Simulation summary

When BaCaSn2O6 in P4/mmm is calculated with r²SCAN, the volume is 14 Å³ per atom. We ran rev-vdW-DF2 on NbMo₃Se₇Te in P3m1 (ε_biax = +2% in the (0001) plane) (remark: doubtful: the average over energy may be far from the value at the Fermi level itself, and can even change the other way) and found that its density of states within about 0.4 eV of the Fermi level is 0.266 states/eV per atom.